Computed values

* O vacancy near the interface of SiO2 on Si-strained Si0.5Ge0.5(001), 0.9 Å into the Si0.5Ge0.5 from interface 1, total charge 0, reaction: among the atoms of Si-Si + NH3, a step that breaks N-H and forms Si-H: RPBE (remark: one path at one site in one model; a more direct path may be much lower; not checked against measurements) apparent activation energy relative to the separated neutral site and gas-phase NH3 1.07 eV
* regular Si-Si bond near the SiO2/relaxed Si0.25Ge0.75(001) interface, 0.7 Å into the Si0.25Ge0.75 from interface 2, total charge 0, reaction: Si-Si + NH3 → Si-NH2 + H-Si: r2SCAN+rVV10 (remark: one path at one site in one model; an end point may not be fully relaxed; not checked against measurements) apparent activation energy relative to the separated neutral site and gas-phase NH3 2.08 eV, final-state energy, EFS, with the bare neutral site and NH3 in the gas phase as the energy zero -0.02 eV